DFT results

Task: estimate the PW91 result for the (11-20) surface plane of Al2NP [No. 156] (15.7 Å thick layer).
Answer: calculated band gap 0.5 eV

Q: What does GGA-PBE give for a (101)-oriented film of CuO (film thickness ~8 Å)?
A: The calculated band gap is 0.0 eV.